First-principles data

formula & space group & system & theory & remark & axial hyperfine parameter b of ⁹¹Zr (defined by A∥ = a + 2b) [MHz] \\
\hline
monoclinic ZrO$_{2}$ & P2$_{1}$/c & niobium on the zirconium site complexed with an oxygen interstitial, charge -2, spin 1/2, about C1 symmetry, nucleus: Zr with 7 O at 2.05 to 2.38 Å, 3.42 Å from the atom with the most spin & r2SCAN on HSE06 geometries & hardly checked against measurements for such a metal; the isotropic part lacks core polarization; in a test radical the isotropic part was over 25% off the all-electron value & 0.45 \\